{"formula": "divanadium nitride", "sg": "P3̄1m", "case": "Ir diffusing by the vacancy mechanism, on V's site, paired with a vacancy of V", "xc": "PBEsol on r2SCAN geometries", "remark": "not checked against measurements", "solute–vacancy binding enthalpy at 0 K (positive when the pair is bound) [eV]": 0.51}
{"formula": "hydroxylated monoclinic ZrO2(-111), with 4.5 bridging OH per nm²", "case": "reaction O-H* + Ta(NtBu)(NEt2)3 → O-Ta(NtBu)(NEt2)2* + HNEt2 (first ligand exchange), 1.33 nm² cell", "xc": "rev-vdW-DF2//r2SCAN+rVV10", "remark": "r2SCAN+rVV10 missed its lab check on barriers; a barrierless path may exist", "activation barrier from the adsorbed state [eV]": 0.01, "apparent activation energy (TS relative to the separated reactants) [eV]": -1.01, "E_a,rev (from adsorbed products) [eV]": 1.11, "energetic span δE, max(E_j − E_i) with state j after state i, desorption included [eV]": 0.28}